First-principles data

ordered Sr<sub>5</sub>N<sub>2</sub>Se<sub>0.5</sub>S<sub>1.5</sub> (space group P1), -3% biaxial strain in (010), no Poisson relaxation | HSE06 | electron effective mass m* 0.32 m_e
InBiSe<sub>2</sub>Te (space group R-3m) | r2SCAN+D3(BJ) | electron effective mass m* 0.26 m_e
ZnHgMgTe<sub>3</sub> (space group Imm2) | LDA | electron effective mass m* 0.07 m_e
MgHfTiO5 (space group Cmc21), +0.8% biaxial strain in the (001) plane | r2SCAN (remark: doubtful) | electron effective mass m* 2.82 m_e
Pb2Y2ZnW2O12 (space group R-3), +1% biaxial strain in the (0001) plane, other dimensions held | PBEsol | electron effective mass m* 1.73 m_e
CsAgAu2Se2 (space group C2/m), -0.8% biaxial strain in the (001) plane | HSE06 | electron effective mass m* 0.39 m_e
1:2 ordered perovskite Nb<sub>2</sub>NiBa<sub>3</sub>O<sub>9</sub>, uniaxial strain ε = -2.25% along [11-20] | PBEsol (remark: doubtful) | electron effective mass m* 1.00 m_e
Si (space group C2/m), +3.6% biaxial strain in (010), no Poisson relaxation | LDA | electron effective mass m* 0.27 m_e; vs experiment: unstrained Si (phase not stated): electron mass = 0.19 m_e (smallest effective mass)
rhombohedral S (space group R-3), +2.25% biaxial strain in the (0001) plane | r2SCAN | electron effective mass m* 1.33 m_e
CH<sub>7</sub>N<sub>7</sub>O<sub>4</sub> (space group Pc) | LAK (remark: doubtful) | electron effective mass m* 5.76 m_e
Al<sub>2</sub>MgS<sub>4</sub> (space group R-3m) | r2SCAN+D3(BJ) | electron effective mass m* 0.47 m_e
K<sub>5</sub>HCl<sub>4</sub> (space group R-3m) | r2SCAN | electron effective mass m* 0.47 m_e
Al<sub>4</sub>Ga<sub>3</sub>P<sub>6</sub>As (space group R3m) | r2SCAN | electron effective mass m* 0.35 m_e
C<sub>5</sub>H<sub>8</sub>Te<sub>3</sub> (space group C2/c), under 4 GPa | LDA | electron effective mass m* 0.46 m_e
C16H11BrO (space group P21/c), at 1.5 GPa | rVV10 (remark: doubtful) | electron effective mass m* 5.20 m_e
BaPbZr2O6 (space group Amm2) | PBEsol | electron effective mass m* 0.64 m_e
C<sub>4</sub>Cl<sub>3</sub>CoO<sub>4</sub>Ge (space group R3), under 1.5 GPa | rVV10 | electron effective mass m* 1.88 m_e
MgSr<sub>2</sub>BaTe<sub>4</sub> (space group P2/m) | WC (remark: doubtful) | electron effective mass m* 0.17 m_e
Sr4ZnO5 (space group I4) | EV93 | electron effective mass m* 0.44 m_e
Na<sub>6</sub>H<sub>4</sub>ClF (space group C2/m) | optB88-vdW | electron effective mass m* 0.49 m_e
GeClBr (space group C2/m) | r2SCAN+rVV10 | electron effective mass m* 0.46 m_e
ZrSi2O6 (space group C222), at 5 GPa | SCAN | electron effective mass m* 0.58 m_e
BaSiCl<sub>6</sub> (space group Fm-3m) | GLLB-SC | electron effective mass m* 0.64 m_e
Li2AuTaSe2S2 (space group Fmm2), on the lattice of Li2AgTaSe2S2 | r2SCAN | electron effective mass m* 0.39 m_e